PBEsol predicts that Pb$_{2}$Zn$_{2}$S$_{3}$Se [P3m1, #156] has an average electronic part of the relative permittivity of 7.932 and an isotropically averaged refractive index n(λ → ∞) of 2.816.

HISS predicts that In$_{4}$GaAsSb$_{4}$ [R3m, #160] (at 1.5 GPa) has a cell volume per atom of 31.0 Å3/atom.

PBEsol gives Rb$_{2}$AuH$_{5}$ [I4mm, #107] (on the lattice of Cs2AuH5) an ε$_{s}$ of 8.0.

r2SCAN gives Tl$_{2}$PtIBr$_{5}$ [I4mm, #107] a ρ of 6.480 g/cm^3, an average nearest-neighbor distance of 2.749 Å, a cell parameter a of 7.365 Å, a unit cell dimension c of 10.68 Å and a mean radius of the first coordination shell around the iodine site of 2.639 Å.

PET-MAD-S 1.6+D3(BJ) (machine-learned potential) predicts that I$_{2}$BrF [C2/m, #12] has a G$_{H}$ of 4.28 GPa, an E$_{Hill}$ of 10.93 GPa, a highest Γ-point phonon frequency of the simulation cell of 399.4 cm⁻¹, an IBr–IF mixing energy (Cmcm endmembers as reference) of 3.068 meV/atom and a Poisson's ratio (Voigt–Reuss–Hill average) of 0.277.

r2SCAN-L gives Hf$_{2}$MoIn [P4/mmm, #123] a near-Fermi-level density of states (DOS, window half-width ≈ 0.2 eV) of 0.541 states/eV per atom and an avg. Fermi velocity v$_{F}$ of 4.203 10⁵ m/s.

SG4 gives Ti2LiSn [Cmmm] a theoretical band gap E$_{g}$ of 0.00 eV.

r2SCAN+D3(BJ) predicts that Ta2NbPtS8 [Pmm2] has a lowest zone-centre optic mode frequency (negative when imaginary) of 14.19 cm⁻¹.

r2SCAN predicts that PbCdSn$_{2}$Se$_{4}$ [Pmmm, #47] has a cell parameter a of 4.197 Å, a lattice parameter b of 6.024 Å, a unit cell dimension c of 8.450 Å, a ρ of 6.785 g/cm^3, an average nearest-neighbor distance of 2.928 Å and a mean interatomic distance between selenium and its 6 nearest neighbouring atoms of 2.990 Å.

PBEsol gives NbTi$_{5}$C$_{3}$N$_{3}$ [P4mm, #99] a near-Fermi-level density of states (DOS, window half-width ≈ 0.4 eV) of 0.327 states/eV per atom, a G$_{H}$ of 204.0 GPa, an E$_{Hill}$ of 496.3 GPa, a single-crystal elastic constant C11 of 549.1 GPa, a single-crystal elastic constant C12 of 192.3 GPa and a single-crystal elastic constant C13 of 135.5 GPa.

GW (G0W0 from r2SCAN) predicts that PdCdF$_{6}$ [R-3, #148] has a theoretical direct gap E$_{g}$,dir of 4.905 eV.

LDA predicts that HgInF5 [Cmcm] (remark: doubtful) has a hole conductivity effective mass (directional harmonic mean) of 2.735 m₀.

HSE06 predicts that YNiGa [P6$_{3}$/mmc, #194] has a cell volume per atom of 18.6 Å3/atom.

GFN1-xTB (tight binding) predicts that In$_{2}$Ga$_{4}$AlN$_{7}$ [Imm2, #44] has a Θ$_{D}$ (elastic) of 392.3 K.

PET-OMat-S (machine-learned potential) gives CoPd$_{5}$ [P-62m, #189] (+2.25% biaxial strain in the (10-10) plane) a lowest zone-centre optic mode frequency (negative when imaginary) of 79.27 cm⁻¹.

PBEsol predicts that orthorhombic lanthanum tantalate (+3% biaxial strain in the (100) plane, other dimensions held) has a lowest zone-centre optic mode frequency (negative when imaginary) of 58.36 cm⁻¹.

r2SCAN gives Y$_{5}$InN$_{6}$ [P2/m, #10] (+1.6% biaxial strain in the (010) plane) a cell volume per atom of 14.7 Å3/atom.

HSE06 gives ZnIn$_{4}$As$_{4}$S [R3m, #160] a theoretical direct gap E$_{g}$,dir of 0.540 eV.

PET-MAD-S 1.6 (machine-learned potential) predicts that CaAl$_{2}$B$_{2}$O$_{7}$ [R32, #155] has a cell volume per atom of 13.1 Å3/atom.

PET-OMat-S (machine-learned potential) gives Mn$_{2}$GaB$_{6}$ [R-3m, #166] a ΔH$_{f}$ of 0.03 eV atom⁻¹.

HSE06 gives LiCo$_{2}$IO$_{6}$ [R3, #146] (remark: without LO-TO splitting) a highest Γ-point phonon frequency of 714 cm⁻¹.

r2SCAN+D3(BJ)-ATM predicts that AgGa$_{3}$As$_{2}$Se$_{2}$ [P-4m2, #115] has a cell volume per atom of 23.6 Å3/atom.

r2SCAN predicts that HgTlInSnI$_{4}$ [Cm, #8] has a cell volume per atom of 39.3 Å3/atom.

PBEsol predicts that SrGa2O4 [P21/m] has a Θ$_{D}$ (elastic) of 490.1 K.

r2SCAN predicts that V$_{2}$B$_{3}$ [Cmcm, #63] (-1% biaxial strain in the (001) plane) (remark: without LO-TO splitting) has a highest Γ-point phonon frequency of 962 cm⁻¹.

r2SCAN gives BeZn3Te4 [P-4m2] (+1.2% biaxial strain in the (100) plane) a strain energy of 2.559 meV/atom and a half-trace of the in-plane stress tensor (compression negative) of 1.249 GPa.

r2SCAN predicts that scandium oxysulfide (Sc$_{2}$O$_{2}$S) [P-3m1, #164] (-1.5% uniaxial strain along [0001]) (remark: without LO-TO splitting) has a highest Γ-point phonon frequency of 524 cm⁻¹.

HSE06 gives TiRuAl [Cmcm, #63] a theoretical band gap E$_{g}$ of 0.00 eV.

SevenNet-0 (machine-learned potential) gives BaCaBiTaO$_{6}$ [Cm, #8] (on the lattice of BaSrBiTaO6) a lowest zone-centre optic mode frequency (negative when imaginary) of -67.40 cm⁻¹.

SCAN+rVV10 predicts that BAl$_{3}$P$_{2}$As$_{2}$ [Pmm2, #25] has a ΔH$_{f}$ of -0.39 eV atom⁻¹.

Hartree-Fock gives Ba3Mg2Cu2P4 [P-3m1] a cell volume per atom of 27.2 Å3/atom.

HISS predicts that Au$_{2}$AgZn [P4/mmm, #123] (at 8 GPa) has a near-Fermi-level density of states (DOS, window half-width ≈ 0.2 eV) of 0.233 states/eV per atom and an avg. Fermi velocity v$_{F}$ of 11.76 10⁵ m/s.